First-principles data

Compound	Space group	Functional	Result	experiment
orthorhombic Cs2LiGaBi2	Ibam, No. 72	r2SCAN+rVV10 shifted to the HSE06 gap	calculated excess of the optical onset over the energy gap 0.42 eV; photon energy at which the direct absorption coefficient reaches 10 μm⁻¹ 1.69 eV; α_direct at λ = 589 nm 25 per μm; ideal solar cell efficiency for a 0.5 μm thick absorber with direct absorption only 18.8 %	-
trigonal Sr6Pt2Ag	P-31m, No. 162	r2SCAN	Sr–Pt nearest-neighbor distance 3.00 Å; Sr–Ag nearest-neighbor distance 3.24 Å	-
monoclinic EuV(PO4)2	C2/m, No. 12	HSE06	calculated smallest direct gap 0.10 eV	-
rhombohedral Sc2Ir3Si	R-3m, No. 166	r2SCAN	bare conduction-electron plasma energy Ep 4.06 eV; smallest principal value of unscreened ħω_p 3.40 eV; lowest volume plasmon energy Ep 19.32 eV; negative of the ratio of the real to the imaginary part of the permittivity at 633 nm 0.03; solar-weighted absorptance of an optically thick sample 40 %; VLT (10 nm film) 19 %	-
tetragonal Mg2WIr5B2	P4/mbm, No. 127	r2SCAN	formation energy per atom -0.5 eV/atom	-
monoclinic Tl3VBr6	P21/c, No. 14	r2SCAN+U+rVV10	V–Br nearest-neighbor distance 2.55 Å; Tl–Br nearest-neighbor distance 3.19 Å	-
tetragonal Sr2AgAl7	P-4m2, No. 115	r2SCAN	imaginary dielectric function ε2 (interband only) at 3 eV 19; imaginary dielectric function ε2 (interband only) at 5 eV 4.3	-
molybdomenite (PbSeO3)	-	HSE06	calculated band gap 4.1 eV	band gap = 3.17 eV
LaGa2Sn	P4/mmm	r2SCAN	optical absorption per unit volume of a small spherical particle in water between 400 and 700 nm 13 μm²/μm³; optical absorption per unit volume of a small spherical particle in water between 700 and 1350 nm 3.2 μm²/μm³	-
monoclinic Tl3Ac2UTe6	C2/m, No. 12	r2SCAN+rVV10 shifted to the HSE06 gap	calculated excess of the optical onset over the energy gap 0.18 eV; photon energy at which the direct absorption coefficient reaches 10 μm⁻¹ 3.48 eV; α_direct at λ = 589 nm 7.2 per μm; ideal solar cell efficiency for a 0.5 μm thick absorber with direct absorption only 23.9 %	-
monoclinic HgCd2Te3	Cc, No. 9	r2SCAN+rVV10	conduction-band effective mass 0.06 m_0	-
Cs2MoO2F4	Cmc21	r2SCAN shifted to the HSE06 gap	refractive index along the a axis at 589 nm 1.81; refractive index n along [010] at λ = 589 nm 1.61; refractive index n in the crystallographic c direction at λ = 589 nm 1.70	-
rhombohedral La3Ag2Ga7	R-3m, No. 166	r2SCAN	L* value 83; a* (CIELAB colour) -1; yellowness (b*) 0.00; CIE 1976 a,b chroma 1	-
Rb3DySc2Se6	C2/m	r2SCAN+rVV10	V/N 28 Å³ per atom	-
orthorhombic SrCa7Mn6Fe2O24	Amm2, No. 38	r2SCAN+U	principal component of the electric field gradient at the strontium site -4.31 ×10²¹ V/m²; electric field gradient asymmetry η at the strontium nucleus 0.66; size of the Sr NMR quadrupolar coupling CQ 31.8 MHz; highest nuclear quadrupole resonance frequency of strontium 5.10 MHz	-
orthorhombic Ag4Au8Sb	Pmm2, No. 25	r2SCAN	D(EF) 0.28 per eV per atom	-